Computed values

crystal  symmetry  method  bulk modulus B [GPa]  experimental value
KBeSb (potassium beryllium antimonide)  P63/mmc  GGA-PBEsol  33  -
ScInGa2O6 (scandium indium gallium oxide)  P-3m1  r²SCAN  201  -
Mg2InAlO5  P63/mmc  MACE-MPA-0 (machine-learned potential)  144  -
ZnGeSe2  R-3m  PET-MAD-S 1.6 (machine-learned potential)  70  -
AlSb  F-43m  r²SCAN  56  bulk modulus 58.1 GPa
Al3As2Sb  I-4m2  SevenNet-0 (machine-learned potential)  60  -
In2CS  P3m1  PET-OMat-S (machine-learned potential)  62  -
In3ClBr2  P-6m2  DFT-LDA  20  -